Simulation summary

## Ge4Sn2SiC [Pm]
r2SCAN results
mean nearest-neighbor distance d_NN(Si): 2.195 Å
mean nearest-neighbor distance d_NN(Sn): 2.434 Å